Computed values

r2SCAN+rVV10 gives a regular As-As bond near the interface of Al2O3 on As-terminated In0.5Ga0.5As(001) (1.2 Å into the In0.5Ga0.5As from interface 1, the upper As-terminated (001) face of In0.5Ga0.5As against Al2O3, total charge 0, reaction: among the atoms of As-As + H2O, a step that breaks As-Al and O-H and forms As-H) (remark: one path at one site in one model; a more direct path may be much lower; not checked against measurements) an energy at the top of the minimum-energy path relative to the unreacted neutral site and isolated H$_2$O of 0.04 eV.

r2SCAN+rVV10 gives a normal Si-O bond near the amorphous SiO$_2$/amorphous InGaZnO$_4$ interface (model 2) (0.8 Å into the amorphous SiO2 from interface 2, total charge 0, reaction: Si-O + H2O → Si-OH + H-O) (remark: one path at one site in one model; an end point may not be fully relaxed; more than one step, with one saddle converged; not checked against measurements) an energy at the top of the minimum-energy path relative to the unreacted neutral site and isolated H$_2$O of 0.59 eV.

HISS predicts that a regular Si-O bond near the interface of HfO2/SiO2 on Si(001) (1.7 Å into the amorphous SiO2 from interface 1, the upper (001) face of Si against SiO2, total charge 0, reaction: among the atoms of Si-O + H2O, a step that breaks Hf-O and O-H and forms O-H and Si-O) (remark: one path at one site in one model; a more direct path may be much lower; an end point may not be fully relaxed; not checked against measurements) has an energy at the top of the minimum-energy path relative to the unreacted neutral site and isolated H$_2$O of 1.60 eV.